Calculated properties

Crystal  Symmetry  System  experiment  Method  Remark  Result
WVS2Se2  P-6m2  -  -  PBE+D3(BJ)  doubtful: the average over energy may be far from the value at the Fermi level itself, and can even change the other way  density of states within about 0.4 eV of the Fermi energy 0.388 states/eV per atom
CdO  F-43m  (110) surface, 5.5 Å film  CdO (Fm-3m): mean surface energy 0.5 J/m² (rough surface enthalpy from heat of dissolution of powder, heat of solution calorimetry)  r2SCAN+D4  doubtful: it includes the strain energy of another functional's geometry  surface formation energy 1.01 J/m2
WSe2 (tungsten diselenide)  -  As_Se in a sheet, 1 in 24  -  PBEsol  doubtful: the k-mesh, or the interpolation on it, may be too coarse  workfunction 5.21 eV
(100)-oriented Ag2In5 surface  No. 12  10.0 Å film  -  LDA  doubtful: it includes the strain energy of another functional's geometry  surface formation energy 0.53 J/m2
NbSi8Ti2Zr  No. 8  -  -  PBEsol  -  E_f -0.64 eV atom⁻¹
ClNTi2  No. 187  -  -  LDA  doubtful: it includes the strain energy of another functional's geometry  E_f -1.57 eV atom⁻¹
(001)-oriented B20 nickel monosilicide surface  -  4.5 Å film  -  PBEsol  -  mean nearest-neighbour distance 2.270 Å; slab thickness between the outermost nuclei 2.816 Å; shortest interatomic distance 2.252 Å
Li5O5Sb  No. 12  -  -  PBE  -  calculated widest gap in the density of states around E_F 2.964 eV; calculated energy of the lowest unoccupied state relative to the highest occupied state 2.964 eV